Computed values

* ScNi₂Al₂Si [Pmmn]: r²SCAN net magnetization 0.00 Bohr magnetons per atom
* Ag5SbPON [Pmma]: r2SCAN+rVV10 net magnetization 0.00 Bohr magnetons per atom
* Au2SnMoS6 [P-1]: r2SCAN+rVV10 net magnetization 0.00 Bohr magnetons per atom
* Sc₄₆Ta₁₅Ag₄₇ [Fm-3m]: r²SCAN net magnetization 0.00 Bohr magnetons per atom
* ZrCr₂ [I4₁/amd]: r²SCAN net magnetization 0.00 Bohr magnetons per atom
* La₃SbO₃ [C2/m]: r2SCANh net magnetization 0.00 Bohr magnetons per atom
* ScRuN [Pmma]: r²SCAN net magnetization 0.00 Bohr magnetons per atom
* ordered MnSn₀.₅Ge₀.₅ [Cmcm]: r²SCAN net magnetization 0.00 Bohr magnetons per atom
* YPSe₃ [P2₁2₁2₁]: r2SCAN+rVV10 net magnetization 0.00 Bohr magnetons per atom
* Cr₂Co₄P₃ [P-6]: r²SCAN (remark: the magnetic order is undecided) net magnetization 0.00 Bohr magnetons per atom
* CoPd₅CuGaS₂ [I-4m2]: r²SCAN (remark: the magnetic order is undecided) net magnetization 0.24 Bohr magnetons per atom
* PrGaAl [P-6m2]: r²SCAN (remark: 4f moments left out) net magnetization 0.00 Bohr magnetons per atom
* Ba₂Sc₂Te₅ [Pnma]: r²SCAN net magnetization 0.00 Bohr magnetons per atom
* NiPd2O5 [C2/m]: r2SCAN+U net magnetization 0.00 Bohr magnetons per atom
* RbV2F6 [Imma]: r²SCAN net magnetization 0.56 Bohr magnetons per atom
* Na4CrF6 [P4/mmm]: r2SCAN+U net magnetization 0.00 Bohr magnetons per atom
* HgIn₂GeAs₄ [I-42m]: HSEsol net magnetization 0.00 Bohr magnetons per atom
* Ba₃GaAs₃ [Pnma]: HSEsol net magnetization 0.00 Bohr magnetons per atom
* ScSn₂SbS₆ [P2₁/c]: HSE06+D3 net magnetization 0.00 Bohr magnetons per atom
* Sr₂CrMn₂As₂O₂ [I4/mmm]: r²SCAN net magnetization 0.00 Bohr magnetons per atom
* MnIr₃ [Pm-3m]: r²SCAN net magnetization 0.00 Bohr magnetons per atom
* Na2HgZnBr4 [I-42m]: r²SCAN net magnetization 0.00 Bohr magnetons per atom
* L12 Ni₃Pt [Pm-3m]: r²SCAN net magnetization 0.71 Bohr magnetons per atom; vs experiment: saturation moment per atom 0.415 μB (Cu3Au type, 0 K, ordered state)
* Cu₄Fe₂O₅ [I-42d]: r2SCAN+U net magnetization 0.00 Bohr magnetons per atom